Calculated properties

| compound | symmetry | case | method | remark | result |
|---|---|---|---|---|---|
| Bi4GeTe6S | #164 | - | r2SCAN+rVV10 | - | volume 32 Å³/atom |
| SrP2 | #14 | hole transport | r2SCAN + SOC | The undoped crystal's own electrons and holes change the coefficient by 10 μV/K or more up to 10¹⁸ per cm³ at 900 K, and the second set's often at heavier doping and lower temperature too. Those values hang on the gap, and on giving electrons and holes the same relaxation time. r2SCAN usually makes a gap too narrow. HSE06 gives these bands a gap of 1.44 eV | Seebeck coefficient at 600 K (doping 1e+18 per cm³) 619 μV/K; Seebeck coefficient at 600 K (doping 1e+19 per cm³) 422 μV/K; Seebeck coefficient at 600 K (doping 1e+20 per cm³) 230 μV/K; Seebeck coefficient at 600 K (doping 1e+21 per cm³) 89 μV/K |
| Ba(NH3)(BH4)2 | #62 | - | DFT (r2SCAN) | - | vibrational free energy (50 K) 211 meV/atom; vibrational free energy (100 K) 209 meV/atom; vibrational free energy (200 K) 202 meV/atom; vibrational free energy (298 K) 191 meV/atom; vibrational free energy (600 K) 135 meV/atom; vibrational free energy (1000 K) 24 meV/atom |
| NiPd3S4 | #84 | at 300 K | DFT (r2SCAN) | - | median free path (heat carriers) 150 nm; median speed (heat carriers) 2.6 km/s; median lifetime (heat carriers) 55 ps |
| MoFeSi | #216 | - | DFT (r2SCAN) | - | nearest neighbours (Fe–Si) 2.38 Å; nearest neighbours (Mo–Fe) 2.38 Å |
| Ba2Ca(BO3)2 | #12 | - | DFT (r2SCAN) | - | rms displacement along one axis at 298 K (Ba) 0.091 Å; rms displacement along one axis at 298 K (Ca) 0.080 Å; rms displacement along one axis at 298 K (B) 0.081 Å; rms displacement along one axis at 298 K (O) 0.102 Å |
| MgHgZn2Se4 | I-42m | - | r2SCAN+rVV10 | - | rms displacement at 298 K (Se, c) 0.109 Å; rms displacement at 298 K (Se, perpendicular to c) 0.112 Å |
| Hf2ON2 | #1 | - | DFT (r2SCAN) | without LO-TO splitting | highest zone-center phonon 793 cm-1 |
| CsBr3 | Pnma | electrons | HSE06 + SOC | The electrons are so heavy that they may hop rather than move in bands, which the calculation assumes | Seebeck coefficient at 300 K (doping 1e+18 per cm³) -736 μV/K; Seebeck coefficient at 300 K (doping 1e+19 per cm³) -537 μV/K; Seebeck coefficient at 300 K (doping 1e+20 per cm³) -340 μV/K; Seebeck coefficient at 300 K (doping 1e+21 per cm³) -149 μV/K |
| Zn2(PO4)(OH) | P-1 | - | DFT (r2SCAN) | - | band gap's slope at 300 K (by vibrations at a fixed lattice) -0.83 meV/K; band gap's zero point shift (by vibrations at a fixed lattice) -557 meV; band gap's shift at 300 K (by vibrations at a fixed lattice) -703 meV |
| BaNi2(AsO4)2 | R-3 | at 300 K | r2SCAN+U | - | median speed (heat carriers along the best direction) 2.1 km/s; median lifetime (heat carriers along the best direction) 5.5 ps |
| B11 TiAg | P4/nmm | Ag 3d5/2 core level | hybrid DFT (HSE06) | - | binding energy from the Fermi level 366.48 eV |